First-principles data

- monoclinic MgZnSi$_2$N$_4$ (space group #4): GLLB-SC calculated smallest direct gap 6.062 eV